DFT results

Mg₃Ni₂Al (Fd3̄m) by DFT-r2SCAN → plasma energy 4.38 eV, square root of the mean-square Fermi velocity 5.44 ×10⁵ m/s, figure of merit ρ0λ 14.6 ×10⁻¹⁶ Ω m²
Li2ScPaSe4 (P2/m) by DFT-r2SCAN → plasma energy 1.20 eV, square root of the mean-square Fermi velocity 1.85 ×10⁵ m/s, figure of merit ρ0λ 65.4 ×10⁻¹⁶ Ω m², ωp,min 0.27 eV, maximum Drude plasma frequency 1.65 eV, resistivity × MFP along the best axis 37.1 ×10⁻¹⁶ Ω m²
Hg₃Ga₂I₂ (P2/m) by r2SCAN+rVV10 → plasma energy 3.11 eV, square root of the mean-square Fermi velocity 7.54 ×10⁵ m/s, figure of merit ρ0λ 40.6 ×10⁻¹⁶ Ω m², ωp,min 1.48 eV, maximum Drude plasma frequency 4.80 eV, resistivity × MFP along the best axis 18.0 ×10⁻¹⁶ Ω m²
PrZn₂Al₂ (I4/mmm) by DFT-r2SCAN → plasma energy 4.90 eV, square root of the mean-square Fermi velocity 7.97 ×10⁵ m/s, figure of merit ρ0λ 17.7 ×10⁻¹⁶ Ω m², ωp,min 3.81 eV, maximum Drude plasma frequency 5.35 eV, resistivity × MFP along the best axis 15.8 ×10⁻¹⁶ Ω m²
ThIrIn₅ (P4/mmm) by DFT-r2SCAN → plasma energy 4.96 eV, square root of the mean-square Fermi velocity 6.53 ×10⁵ m/s, figure of merit ρ0λ 13.8 ×10⁻¹⁶ Ω m², ωp,min 3.66 eV, maximum Drude plasma frequency 5.50 eV, resistivity × MFP along the best axis 11.4 ×10⁻¹⁶ Ω m²
SmRh2Si2 (I4/mmm) by DFT-r2SCAN → plasma energy 4.32 eV, square root of the mean-square Fermi velocity 5.12 ×10⁵ m/s, figure of merit ρ0λ 15.3 ×10⁻¹⁶ Ω m², ωp,min 3.74 eV, maximum Drude plasma frequency 5.29 eV, resistivity × MFP along the best axis 11.1 ×10⁻¹⁶ Ω m²
Pt₄Cu₇ (P1) by DFT-r2SCAN → plasma energy 4.66 eV, square root of the mean-square Fermi velocity 5.11 ×10⁵ m/s, figure of merit ρ0λ 12.9 ×10⁻¹⁶ Ω m², ωp,min 3.91 eV, maximum Drude plasma frequency 5.32 eV, resistivity × MFP along the best axis 10.4 ×10⁻¹⁶ Ω m²
Hf₂V₃Ru (R3̄m) by DFT-r2SCAN → plasma energy 3.23 eV, square root of the mean-square Fermi velocity 2.91 ×10⁵ m/s, figure of merit ρ0λ 15.5 ×10⁻¹⁶ Ω m², ωp,min 3.04 eV, maximum Drude plasma frequency 3.60 eV, resistivity × MFP along the best axis 12.5 ×10⁻¹⁶ Ω m²
Y4PdAl3 (P4/mmm) by DFT-r2SCAN → plasma energy 3.12 eV, square root of the mean-square Fermi velocity 5.02 ×10⁵ m/s, figure of merit ρ0λ 26.3 ×10⁻¹⁶ Ω m², ωp,min 2.28 eV, maximum Drude plasma frequency 3.47 eV, resistivity × MFP along the best axis 21.6 ×10⁻¹⁶ Ω m²
BaPd₂PtGa₄ (R3̄m) by DFT-r2SCAN → plasma energy 4.90 eV, square root of the mean-square Fermi velocity 7.51 ×10⁵ m/s, figure of merit ρ0λ 17.0 ×10⁻¹⁶ Ω m², ωp,min 2.60 eV, maximum Drude plasma frequency 5.71 eV, resistivity × MFP along the best axis 12.9 ×10⁻¹⁶ Ω m²
Pd₃Cd₂In (Cmmm) by DFT-r2SCAN → plasma energy 7.22 eV, square root of the mean-square Fermi velocity 10.0 ×10⁵ m/s, figure of merit ρ0λ 9.73 ×10⁻¹⁶ Ω m², ωp,min 7.11 eV, maximum Drude plasma frequency 7.30 eV, resistivity × MFP along the best axis 9.27 ×10⁻¹⁶ Ω m²
SrPd₂Sn₃ (C2/m) by DFT-r2SCAN → plasma energy 3.22 eV, square root of the mean-square Fermi velocity 5.33 ×10⁵ m/s, figure of merit ρ0λ 26.9 ×10⁻¹⁶ Ω m², ωp,min 2.75 eV, maximum Drude plasma frequency 3.90 eV, resistivity × MFP along the best axis 19.1 ×10⁻¹⁶ Ω m²
Li₂Sr₃In (P3̄m1) by DFT-r2SCAN → plasma energy 2.05 eV, square root of the mean-square Fermi velocity 2.88 ×10⁵ m/s, figure of merit ρ0λ 36.6 ×10⁻¹⁶ Ω m², ωp,min 2.00 eV, maximum Drude plasma frequency 2.08 eV, resistivity × MFP along the best axis 35.4 ×10⁻¹⁶ Ω m²
BaCoAl₄Si₂ (P4/mmm) by DFT-r2SCAN → plasma energy 3.38 eV, square root of the mean-square Fermi velocity 5.27 ×10⁵ m/s, figure of merit ρ0λ 25.1 ×10⁻¹⁶ Ω m², ωp,min 3.23 eV, maximum Drude plasma frequency 3.46 eV, resistivity × MFP along the best axis 23.8 ×10⁻¹⁶ Ω m²
Co₃P₂ (cobalt(II) phosphide) (P4̄m2) by DFT-r2SCAN → plasma energy 2.87 eV, square root of the mean-square Fermi velocity 2.34 ×10⁵ m/s, figure of merit ρ0λ 15.1 ×10⁻¹⁶ Ω m², ωp,min 2.65 eV, maximum Drude plasma frequency 3.27 eV, resistivity × MFP along the best axis 13.6 ×10⁻¹⁶ Ω m²
MgHfIrPt (I4̄m2) by DFT-r2SCAN → plasma energy 5.25 eV, square root of the mean-square Fermi velocity 8.75 ×10⁵ m/s, figure of merit ρ0λ 15.8 ×10⁻¹⁶ Ω m², ωp,min 2.18 eV, maximum Drude plasma frequency 8.56 eV, resistivity × MFP along the best axis 6.07 ×10⁻¹⁶ Ω m²